Calculations on rhombohedral diarsenic tritelluride with r2SCAN with spin–orbit coupling (remark: The undoped crystal's own electrons and holes change the coefficient by 10 μV/K or more up to 10¹⁸ per cm³ at 300 K, up to 10¹⁹ at 600 K and up to 10²⁰ at 900 K, and the second set's often at heavier doping and lower temperature too. Those values, of which some even have their sign reversed, hang on the gap, and on giving electrons and holes the same relaxation time. r2SCAN usually makes a gap too narrow. HSE06 gives these bands a gap of 0.38 eV) yield an intrinsic thermopower at 300 K with a scattering rate proportional to the density of states of -278 uV/K, an intrinsic thermopower at 600 K with a scattering rate proportional to the density of states of -128 uV/K and an intrinsic thermopower at 900 K with a scattering rate proportional to the density of states of -84 uV/K.
With r2SCAN with spin–orbit coupling, we obtain for electrons in Sr4Hf3TiO12 (P-1) a Seebeck coefficient at 600 K and a carrier concentration of 1e+18 cm⁻³ of -608 uV/K, a Seebeck coefficient at 600 K and a carrier concentration of 1e+19 cm⁻³ of -410 uV/K, a Seebeck coefficient at 600 K and a carrier concentration of 1e+20 cm⁻³ of -212 uV/K and a Seebeck coefficient at 600 K and a carrier concentration of 1e+21 cm⁻³ of -54 uV/K.